Calculated properties

clean amorphous HfO₂ surface, reaction Hf* + MoF6(g) → [1 Mo in Hf's place, with 2 F adsorbed]* + HfF4(g) at a top Hf atom (originally bonded to 5 O), 1.19 nm² cell; RPBE//r2SCAN+rVV10 (remark: not checked against measurements; one patch of a glass that a learned potential made); reaction energy ΔE of the surface conversion: -3.56 eV